Simulation summary

BiThTe in Immm was studied in r2SCAN+rVV10, where its formation energy equals -1.1 eV per atom.

RhSbS in P213 was studied in r²SCAN, where its formation energy equals -0.7 eV per atom.